We ran PBEsol+D3(BJ)-ATM on a neutral O interstitial in NaRaIrH6 (F-43m) (36-atom cell, from the pure elements) (remark: doubtful) and found that its ΔE_f is 1.96 eV.
When neutral antisite Sn on the Se sublattice (site 2 of 2) in Sn5GeSe6 (C2/m) (relative to the pure elements, supercell of 36 atoms) is calculated with GAM (remark: doubtful: it includes the strain energy of another functional's geometry), the ΔE_f is 1.73 eV.
We ran r2SCAN on a neutral Hg vacancy in RbHg2F5 (Immm) (32-atom cell, from the pure elements) and found that its ΔE_f is 4.87 eV.
We ran BEEF-vdW on a neutral vacancy on the K sublattice (8-fold site) in K2P3 (Fddd) (supercell of 40 atoms, under phosphorus-rich conditions) (remark: doubtful: it includes the strain energy of another functional's geometry) and found that its ΔE_f is 0.59 eV.
We ran LDA on a neutral Ca vacancy (8-fold site) in Ca3Cu2O4Br2 (I4/mmm) (33-atom cell, from the pure elements) (remark: doubtful: it includes the strain energy of another functional's geometry) and found that its ΔE_f is 7.21 eV.
When a neutral vacancy on the O sublattice in Sr2PtNiO6 (R-3) (relative to the pure elements, supercell of 40 atoms) is calculated with PBEsol, the ΔE_f is 1.31 eV.
When neutral antisite Na on the Zr sublattice in NaCuZr2F11 (P-1) (relative to the pure elements, supercell of 30 atoms) is calculated with r2SCAN, the ΔE_f is 14.05 eV.
When a neutral vacancy on the Pd sublattice (4-fold site) in MgLa2Pd3As4 (P-4m2) (relative to the pure elements, supercell of 40 atoms) is calculated with PET-MAD-S 1.6 (machine-learned potential), the ΔE_f is 1.09 eV.
When neutral interstitial H in fcc Ni (relative to the pure elements, supercell of 27 atoms) is calculated with PET-OMat-S (machine-learned potential), the ΔE_f is 0.09 eV.
We ran r2SCAN on a neutral Pd vacancy in Nb3Pd2 (I4/mmm) (25-atom cell, Pd-rich) and found that its ΔE_f is 2.85 eV.
We ran r2SCAN on a neutral vacancy on the Nb sublattice in VNbCSn (P-6m2) (relative to the pure elements, supercell of 32 atoms) and found that its ΔE_f is 2.67 eV.
When neutral antisite Al on the Ga sublattice (site 4 of 4) in InGa4Al2As7 (R3m) (relative to the pure elements, supercell of 42 atoms) is calculated with r2SCAN+D3(BJ)-ATM (remark: doubtful: it includes the strain energy of another functional's geometry), the ΔE_f is -0.33 eV.
When neutral antisite Ga on the Al sublattice (site 2 of 2) in GaAl3As4 (I-42m) (relative to the pure elements, supercell of 32 atoms) is calculated with MACE-MPA-0 (machine-learned potential), the ΔE_f is 0.25 eV.
When a neutral vacancy on the Ba sublattice (site 2 of 3) in Ba3MgTaNbO9 (P3m1) (relative to the pure elements, supercell of 30 atoms) is calculated with BLYP (remark: doubtful: it includes the strain energy of another functional's geometry), the ΔE_f is 8.49 eV.
When a neutral vacancy on the S sublattice (site 1 of 4) in KV5S8 (C2/m) (relative to the pure elements, supercell of 28 atoms) is calculated with PET-OMat-S (machine-learned potential), the ΔE_f is 2.49 eV.
We ran r2SCAN+SOC on a neutral Ti vacancy (site 2 of 3) in Ti4Pt3 (R-3) (28-atom cell, Ti-rich) (remark: doubtful: it includes the strain energy of another functional's geometry) and found that its ΔE_f is 1.56 eV.
We ran PBEsol on neutral antisite Mo on the Hf sublattice in HfMoO4 (I4_1/amd) (relative to the pure elements, supercell of 24 atoms) and found that its ΔE_f is 5.22 eV.
We ran PBEsol on a neutral Sc-on-Hf antisite in Sc3HfZn4 (P4/mmm) (32-atom cell, from the pure elements) and found that its ΔE_f is -0.32 eV.
We ran r2SCAN on a neutral vacancy on the Ni sublattice in ZrPtNi4 (F-43m) (relative to the pure elements, supercell of 24 atoms) and found that its ΔE_f is 1.19 eV.
When a neutral Ag interstitial in BaAg12 (C2/m) (supercell of 26 atoms, under barium-rich conditions) is calculated with BEEF-vdW (remark: doubtful: it includes the strain energy of another functional's geometry), the ΔE_f is 1.74 eV.
When a neutral vacancy on the Se sublattice (site 4 of 7) in BaAl4Se7 (Pc) (relative to the pure elements, supercell of 24 atoms) is calculated with vdW-DF2 (remark: doubtful: it includes the strain energy of another functional's geometry), the ΔE_f is 2.55 eV.
We ran LAK on neutral antisite Si on the Sn sublattice (site 1 of 7) in Sn7SiGe8 (P1) (relative to the pure elements, supercell of 32 atoms) (remark: doubtful: it includes the strain energy of another functional's geometry) and found that its ΔE_f is 0.13 eV.
When neutral interstitial H in fcc Rh (relative to the pure elements, supercell of 27 atoms) is calculated with r2SCAN, the ΔE_f is 0.29 eV.
When neutral antisite Nb on the W sublattice in NbWS3Te (Pm) (relative to the pure elements, supercell of 36 atoms) is calculated with HSE06+D3(BJ) (remark: doubtful: it includes the strain energy of another functional's geometry), the ΔE_f is -1.14 eV.
When a neutral vacancy on the Mo sublattice (site 1 of 2) in TaNbMo2S8 (Pmm2) (relative to the pure elements, supercell of 24 atoms) is calculated with LDA (remark: doubtful: it includes the strain energy of another functional's geometry), the ΔE_f is 6.72 eV.
We ran TM on a neutral vacancy on the N sublattice (site 1 of 2) in Ga4N3P (I-42m) (relative to the pure elements, supercell of 32 atoms) (remark: doubtful: the cell isn't fully relaxed) and found that its ΔE_f is 2.82 eV.
We ran LDA on a neutral vacancy on the Ti sublattice (site 2 of 2) in Ta2Ti3C5 (R-3m) (relative to the pure elements, supercell of 40 atoms) (remark: doubtful: it includes the strain energy of another functional's geometry) and found that its ΔE_f is 8.13 eV.
When a neutral vacancy on the Te sublattice in Hf3S2SeTe3 (P31m) (relative to the pure elements, supercell of 27 atoms) is calculated with HSE06+D3(BJ) (remark: doubtful: it includes the strain energy of another functional's geometry), the ΔE_f is 3.55 eV.
We ran BLYP on neutral antisite N on the Sc sublattice in YScGa2N4 (P2/m) (relative to the pure elements, supercell of 32 atoms) (remark: doubtful: it includes the strain energy of another functional's geometry) and found that its ΔE_f is 6.95 eV.
We ran rev-vdW-DF2 on a neutral vacancy on the S sublattice (next to 1 Pt and 2 Sn) in SnPt3S3Se5 (Pm) (relative to the pure elements, supercell of 24 atoms) (remark: doubtful: it includes the strain energy of another functional's geometry) and found that its ΔE_f is 1.85 eV.
We ran HSE06 on a neutral Hf-on-Ru antisite in HfCrRuAl (F-43m) (32-atom cell, from the pure elements) (remark: doubtful: it includes the strain energy of another functional's geometry) and found that its ΔE_f is 3.95 eV.
We ran r2SCAN on neutral antisite Sb on the Sc sublattice in Sc2CrSbO8 (Cmmm) (relative to the pure elements, supercell of 24 atoms) (remark: doubtful) and found that its ΔE_f is 3.64 eV.